First-principles data

When monoclinic ordered Hf0.5Zr0.5O2 (P21) is calculated with r2SCAN, the conduction-band effective mass is 1.45 m_e.

When orthorhombic Sb2Se3 (Pnma) is calculated with LDA, the conduction-band effective mass is 0.16 m_e. Measurements on Sb2Se3 (Pnma) find an electron mass of 2.2 m_e.

We ran LDA on ScInAl2O6 (R3) and found that its conduction-band effective mass is 0.43 m_e.

We ran rev-vdW-DF2 on monoclinic ordered W0.5Mo0.5Te2 (C2/m) (remark: doubtful) and found that its conduction-band effective mass is 0.47 m_e.

When an atomically thin sheet of monoclinic ordered SnS1.5Se0.5 (C2/m) (1 layer) is calculated with LDA, the conduction-band effective mass is 0.35 m_e.

We ran r²SCAN+D3(BJ) on an atomically thin sheet of trigonal WSSe (P3m1) (2 layers) (remark: doubtful) and found that its conduction-band effective mass is 0.33 m_e.

We ran PBE on tetragonal ordered Ba0.5Sr1.5ScNbO6 (P4mm) (remark: doubtful) and found that its conduction-band effective mass is 0.44 m_e.

When orthorhombic Hf2GeN2O3 (Cmc21) is calculated with PBEsol, the conduction-band effective mass is 1.26 m_e.

We ran LDA on an atomically thin sheet of monoclinic SiS2 (P21/c) (2 layers) (remark: doubtful) and found that its conduction-band effective mass is 0.98 m_e.

We ran LDA+U on LiSbTiSnO6 (R3) and found that its conduction-band effective mass is 1.01 m_e.

When monoclinic KH2N (P21/m) is calculated with r2SCAN, the conduction-band effective mass is 0.46 m_e.

When ScTaO4 (C2/m) is calculated with r2SCAN, the conduction-band effective mass is 0.94 m_e.

When a sheet of 3R-MoSe2 (R3m) (2 layers) is calculated with GLLB-SC, the conduction-band effective mass is 0.70 m_e.

We ran revPBE on monoclinic In3Al2GaP3As3 (Cm) and found that its conduction-band effective mass is 0.09 m_e.

When rhombohedral ordered Ga0.6Al0.4P0.8As0.2 (R3m) is calculated with BLYP, the conduction-band effective mass is 0.13 m_e.

We ran r2SCAN on a sheet of SnGeS2 (Pmc21) (4 layers) and found that its conduction-band effective mass is 0.61 m_e.

We ran optB88-vdW on monoclinic ordered SnS1.4Se0.6 (Cm) (remark: doubtful) and found that its conduction-band effective mass is 0.44 m_e.

When Al2GaB3N3P3 (P31m) is calculated with r2SCAN, the conduction-band effective mass is 0.28 m_e.

We ran LDA on cubic ordered CuBr0.25Cl0.75 (P-43m) and found that its conduction-band effective mass is 0.23 m_e.

We ran BLYP+D3 on orthorhombic ordered Mg1.5Zn0.5SO (Cmmm) and found that its conduction-band effective mass is 0.32 m_e.

When Sc3In2N5 (Immm) is calculated with RPBE, the conduction-band effective mass is 0.30 m_e.

When rhombohedral MoSeTe (R3m) is calculated with r2SCAN, the conduction-band effective mass is 0.54 m_e.

When orthorhombic InSc4GaN6 (Cmmm) is calculated with PBEsol (remark: doubtful), the conduction-band effective mass is 0.26 m_e.

We ran PBE+D3(BJ) on a sheet of PtS2 (P-3m1) (1 layer) and found that its conduction-band effective mass is 0.39 m_e.